According to r2SCAN meta-GGA, TaFeRu₂ in Fm-3m, No. 225 has a Ta 5d contribution to N(EF) in states per eV per Ta atom of 0.20, a Fe 3d contribution to N(EF) in states per eV per Fe atom of 0.22 and a Ru 4d contribution to N(EF) in states per eV per Ru atom of 0.18.